Calculated properties

Formula, Symmetry, Case, Theory, Remark, Apparent Hall density at T = 295 K based on the magnitude of the average R_H [×10²² cm⁻³], Ratio of Hall mobility to mean free path (in nm) at 295 K [cm²/Vs]
Chevrel phase Mo6LuS8, -, structure optimized with r2SCAN, r2SCAN + Boltzmann transport with a constant mean free path, this method missed its lab check; so anisotropic that a polycrystal's value can lie far from the mean, 0.358, 3.69
C14 Mg2Ca, -, structure optimized with r2SCAN, PBEsol + Boltzmann transport with a constant mean free path, the same calculation in r2SCAN missed its lab check, 2.80, 1.46
trigonal silver lead oxide (Ag5Pb2O6), "P-31m, no. 162", structure optimized with r2SCAN, LAK + Boltzmann transport with a constant mean free path, the same calculation in r2SCAN missed its lab check, 0.694, 1.80
filled skutterudite LaOs4P12, Im-3, r2SCAN structure, PBEsol + Boltzmann transport with a constant mean free path, the same calculation in r2SCAN missed its lab check, 0.687, 2.09
D024 Pd3Ti, "P6_3/mmc, no. 194", structure optimized with r2SCAN, r2SCAN + Boltzmann transport with a constant mean free path, this method missed its lab check, 0.957, 1.74
Ti3Pt5, Ibam, "r2SCAN structure, axes a < c < b", LAK + Boltzmann transport with a constant mean free path, the same calculation in r2SCAN missed its lab check, 4.11, 0.729
cubic gallium niobium sulfide (GaNb4S8), "F-43m, no. 216", structure optimized with r2SCAN, r2SCAN + Boltzmann transport with a constant mean free path, this method missed its lab check, 0.669, 2.13
tetragonal zirconium silicide (Zr2Si), "I4/mcm, no. 140", structure optimized with r2SCAN, r2SCAN+SOC + Boltzmann transport with a constant mean free path, the same calculation in r2SCAN missed its lab check; so anisotropic that a polycrystal's value can lie far from the mean, 2.17, 1.49